Computed values

We ran PBEsol ΔSCF on r²SCAN+rVV10 geometries on a surface W atom (bonded to 10 W, and to N of the adsorbate; level with the adsorbate-free surface's top heavy atom) beside reacted trisilylamine (split into H8NSi3 (on W) and H (on W)) on bare W(110) (coverage 0.88 per nm²) (remark: its lab check passed, but had no case like this; other products may be lower) and found that its W 4f7/2 core-level binding energy relative to E_F (calibrated against one experimental peak) is 31.32 eV and its W 4f7/2 chemical shift referenced to the substrate's own W 4f7/2 line is -0.07 eV.
We ran r²SCAN ΔSCF on r²SCAN+rVV10 geometries on a W atom (in F5H5HfN3W; bonded to N and 5 F) of the adsorbed product of the step Hf-N-H* + WF6 → Hf-N-WF5* + HF (earlier: HfCl4 binds at N-H and loses Cl as HCl, then NH3 replaces the grafted group's Cl with NH2, releasing HCl (three times)) on β-Si3N4(0001) surface with 6.0 NH2 and 6.0 NH groups per nm² (areal coverage of 0.67 per square nanometer) (remark: its lab check passed, but had no case like this; its calibration, in a metal, may not carry over; the product may have lower forms; less sure, as electrons probably drifted into a level that the hole pulls down; functionals disagree widely; less sure for a transition metal in a compound) and found that its E_B(W 4f7/2) (adsorbate-free surface E_vac = 0, calibrated to one experimental line) is 39.40 eV.
When a W atom (bonded to 10 W at 2.58 to 3.17 Å and 1 Hf at 2.92 Å; in the electrode's outer plane) in a stack of monoclinic HfO2(010) between W(110) electrodes is calculated with PBEsol ΔSCF on r²SCAN geometries (remark: atoms' shifts narrowly missed their lab check; one small model of the interface), the W 4f7/2 core-level binding energy referenced to E_F and calibrated against one experimental peak is 30.51 eV, the W 4f chemical shift from the mean binding energy in the electrode interior is -0.59 eV, the initial-state W 4f binding-energy shift with respect to the average line position in the electrode interior is -0.48 eV and the final-state relaxation contribution to the W 4f binding-energy shift with respect to the average line inside the electrode is -0.11 eV.
When a W atom (in Cl3OW; bonded to O and 3 Cl, and to 2 Ru of the surface) of reacted WOCl4 (split into Cl3OW (on Ru) and Cl (on Ru)) on bare Ru(0001) surface (areal coverage of 0.99 per square nanometer) is calculated with RPBE ΔSCF on r²SCAN+rVV10 geometries (remark: its lab check passed, but had no case like this; its calibration, in a metal, may not carry over; other products may be lower; less sure for a transition metal in a compound), the W 4f7/2 core-level binding energy relative to E_F (calibrated against one experimental peak) is 32.59 eV.